HSE12s predicts that the (11-20) surface of Zr4GaSnC2 [P-6m2] (d_slab = 5.0 Å) (remark: doubtful) has a mean density of states in a window of roughly ±0.2 eV centred on EF of 0.575 states/eV per atom.
DFT-PBEsol gives the (100) surface of NdRh2B2C [I4/mmm] (5.7 Å film) a mean density of states in a window of roughly ±0.2 eV centred on EF of 1.169 states/eV per atom, a spin polarization near EF of 70.37 % and a maximum local spin moment of 3.143 μ_B.
N12 gives TaB2 [I41/amd] a mean density of states in a window of roughly ±0.2 eV centred on EF of 0.309 states/eV per atom.
r2SCAN+SOC predicts that the (100) surface of LaRu2SiAs [I4mm] (d_slab = 10.5 Å) has a mean density of states in a window of roughly ±0.2 eV centred on EF of 0.483 states/eV per atom.
DFT-HSE06 gives the (10-10) surface of Sc2SbS [R-3m] (d_slab = 9.9 Å) a mean density of states in a window of roughly ±0.2 eV centred on EF of 0.433 states/eV per atom.
DFT-r2SCAN gives the (110) surface of ZnSnBi2 [I-42d] (d_slab = 6.9 Å) a mean density of states in a window of roughly ±0.2 eV centred on EF of 0.154 states/eV per atom.
DFT-HSE06 predicts that a (11-20)-oriented film of SrAl (thickness ~9 Å, Ga replacing the outermost Al atoms) has a mean density of states in a window of roughly ±0.2 eV centred on EF of 0.737 states/eV per atom.
DFT-HSE06 predicts that a (001) film of Pd2AuCu2 (about 9 Å thick ({110} on the underlying tetragonal axes), with Ni for the outermost Pd) has a mean density of states in a window of roughly ±0.2 eV centred on EF of 0.305 states/eV per atom, a spin polarization near EF of -6.64 % and a maximum local spin moment of 1.005 μ_B.
HISS gives the (110) surface of MnFe2Ni [P4mm] (d_slab = 3.4 Å) a mean density of states in a window of roughly ±0.2 eV centred on EF of 0.254 states/eV per atom, a spin polarization near EF of -3.14 % and a maximum local spin moment of 4.204 μ_B.
SOGGA predicts that YSc2Ir3 [P4/mmm] (remark: doubtful) has a mean density of states in a window of roughly ±0.2 eV centred on EF of 0.291 states/eV per atom.
HSE12s gives the (100) surface of B19 TiAu (d_slab = 4.6 Å) (remark: doubtful: the cells may be in different spin or electronic states, so their differences needn't come from the stated change) a mean density of states in a window of roughly ±0.2 eV centred on EF of 0.554 states/eV per atom, a spin polarization near EF of 28.52 % and a maximum local spin moment of 1.542 μ_B.
DFT-HSE06 predicts that the (10-11) surface of Zr3O2 [R-3c] (d_slab = 9.2 Å) has a mean density of states in a window of roughly ±0.2 eV centred on EF of 0.423 states/eV per atom.
rVV10 gives a (0001)-oriented film of cobalt(III) selenide (thickness ≈ 10 Å) (remark: doubtful: the cells may differ in a second way, such as a distortion that only some of them made, so their differences needn't come from the stated change) a mean density of states in a window of roughly ±0.2 eV centred on EF of 0.686 states/eV per atom.
r2SCAN+SOC gives the (100) surface of SrSnS2F [P4/nmm] (d_slab = 5.8 Å) a mean density of states in a window of roughly ±0.2 eV centred on EF of 0.328 states/eV per atom.
DFT-r2SCAN gives a (0001)-oriented film of Nb4W3 (roughly 13 Å in thickness, corresponding to a {111} face of the cubic parent) (remark: doubtful) a mean density of states in a window of roughly ±0.2 eV centred on EF of 0.786 states/eV per atom.
vdW-DF-cx predicts that the (110) surface of Zr8N2O3 [C2/m] (d_slab = 16.4 Å) has a mean density of states in a window of roughly ±0.2 eV centred on EF of 0.629 states/eV per atom.